Simulation summary

According to HSE06, Te at the P position (Te$_{P}$) (site 1 of 3) in Ga$_{4}$Al$_{3}$P$_{3}$Sb$_{4}$ in Cm, monoclinic (1 in every 9 substituted) has a calculated gap between filled and empty levels of 0.000 eV. According to HSE06, a neutral Ga vacancy (V$_{Ga}$) (site 2 of 6) in Ga$_{6}$As$_{5}$Sb in P3m1, trigonal (36-atom simulation cell) has a calculated gap between filled and empty levels of 0.000 eV, a net spin moment of the cell of 1 μB and a largest spin moment on one atom of 0.170 μB. At the GGA-PBEsol level, a neutral Sn vacancy (next to 1 Se and 5 Te) in Pb3Sn3SeTe5 in P2/m (24-atom cell) shows a calculated gap between filled and empty levels of 0.000 eV. At the DD-r2SCANH level, Pt at the Ta position (Pt$_{Ta}$) in Ta$_{2}$O$_{5}$ in Pmmn, orthorhombic (25% Pt doping) (remark: doubtful: a hybrid seldom loses a moment, so this one has probably kept a false state from its start) shows a calculated gap between filled and empty levels of 0.000 eV, a net spin moment of the cell of 0.002 μB and a largest spin moment on one atom of 0.005 μB. According to DD-r2SCANH, a neutral Al vacancy (V$_{Al}$) in ScNiAlO$_{4}$ in Imma, orthorhombic (28-atom simulation cell) (remark: not the ground state; doubtful: the k-mesh, or the interpolation on it, may be too coarse) has a calculated gap between filled and empty levels of 0.528 eV. At the vdW-DF2 level, Hf at the Ti position (Hf$_{Ti}$) (site 2 of 2) in Th2S3-type Ti$_{2}$O$_{3}$ in Pnma, orthorhombic (6.25% Hf doping) shows a calculated gap between filled and empty levels of 0.141 eV. According to r²SCAN, a neutral S vacancy (V$_{S}$) (next to 6 Sn) in SnPbS$_{2}$ in Pmmm, orthorhombic (24-atom simulation cell) has a calculated gap between filled and empty levels of 0.000 eV. According to r²SCAN, neutral Li in an interstitial position (Li$_{i}$) in Ca$_{2}$AgO$_{6}$I in R3, rhombohedral (30-atom simulation cell) has a calculated gap between filled and empty levels of 0.000 eV. At the GGA-PBEsol level, a neutral Ga vacancy (V$_{Ga}$) (site 2 of 3) in ordered In$_{0.2}$Ga$_{0.6}$Al$_{0.2}$Sb in Cm, monoclinic (30-atom simulation cell) (remark: doubtful: the moment doesn't fit the electron count, so bands are partly filled on this k-mesh) shows a calculated gap between filled and empty levels of 0.000 eV. According to optPBE-vdW, PtCuPS$_{2}$ in Cmc2$_{1}$, orthorhombic has a calculated gap between filled and empty levels of 0.057 eV. At the vdW-DF2 level, CrVO4-type PVO$_{4}$ (remark: not the ground state) shows a calculated gap between filled and empty levels of 0.119 eV. At the r²SCAN level, N substituting for O (site 5 of 5) in U3H2O10 in P-1 (1 in 20) shows a calculated gap between filled and empty levels of 1.085 eV. At the LDA level, O substituting for N (site 6 of 6) in In5GaN6 in Cm (5.56% O) shows a calculated gap between filled and empty levels of 0.000 eV. At the r2SCAN+D3(BJ) level, Sc$_{2}$Pd in Fd$\bar{3}$m, cubic shows a calculated gap between filled and empty levels of 0.000 eV. At the DD-r2SCANH level, a neutral Mn antisite on the Cl site (Mn$_{Cl}$) in MnN$_{4}$H$_{8}$Cl$_{2}$ in C2/m, monoclinic (30-atom simulation cell) shows a calculated gap between filled and empty levels of 1.899 eV, a net spin moment of the cell of 14 μB and a largest spin moment on one atom of 4.621 μB. According to LDA, Sn4GeSe10 in P-3m1 has a calculated gap between filled and empty levels of 0.061 eV. At the LDA level, a neutral As vacancy (V$_{As}$) (site 1 of 4) in ordered Ga$_{0.875}$Al$_{0.125}$P$_{0.5}$As$_{0.5}$ in R3m, rhombohedral (48-atom simulation cell) shows a calculated gap between filled and empty levels of 0.000 eV. According to HSE06, Mo at the Si position (Mo$_{Si}$) in SiC$_{2}$N$_{4}$ in Pn$\bar{3}$m, cubic (1 in every 8 substituted) has a calculated gap between filled and empty levels of 2.268 eV, a net spin moment of the cell of 2 μB and a largest spin moment on one atom of 0.968 μB. At the r2SCAN+D3(BJ)-ATM level, a neutral Ti antisite on the Be site (Ti$_{Be}$) in B2 BeTi (64-atom simulation cell) (remark: doubtful: the moment doesn't fit the electron count, so bands are partly filled on this k-mesh) shows a calculated gap between filled and empty levels of 0.000 eV. At the optB88-vdW level, Hg at the Ga position (Hg$_{Ga}$) (site 1 of 3) in ordered In$_{0.25}$Ga$_{0.75}$Te$_{0.75}$Se$_{0.25}$ in P3m1, trigonal (1 in every 12 substituted) shows a calculated gap between filled and empty levels of 0.000 eV. According to LDA, In$_{5}$GaP$_{3}$As$_{3}$ in Pm, monoclinic has a calculated gap between filled and empty levels of 0.017 eV. At the r2SCANh level, Cd$_{3}$Hg$_{3}$S$_{4}$Se$_{2}$ in P3m1, trigonal shows a calculated gap between filled and empty levels of 0.690 eV. According to HSE06, Cd at the Ta position (Cd$_{Ta}$) in NiTa$_{2}$O$_{6}$ in P4$_{2}$/mnm, tetragonal (1 in every 8 substituted) has a calculated gap between filled and empty levels of 0.823 eV, a net spin moment of the cell of 5 μB and a largest spin moment on one atom of 1.732 μB. At the HSE03 level, In at the Cd position (In$_{Cd}$) (site 4 of 4) in Cd$_{2}$ZnS$_{2}$Te in P3m1, trigonal (6.25% In doping) shows a calculated gap between filled and empty levels of 0.000 eV.